Calculated properties

formula	symmetry	system	theory	result
Ca$_{16}$HgSn$_{15}$O$_{48}$	R3	-	B3LYP	ΔE$_f$ -2.29 eV/atom
CaCu(PO$_4$)(OH)	P2$_1$2$_1$2$_1$	(100) face	r²SCAN	VBM depth below vacuum 6.00 eV